Calculated properties

HfBr4 on the Si(100)-(2×1):H surface, one H on every dimer atom, coverage 0.85 per nm², intact by r2SCAN+rVV10 -> shortest bond from adsorbate Hf to surface H 2.37 Å, largest change in Br-Hf bond length on adsorption 0.020 Å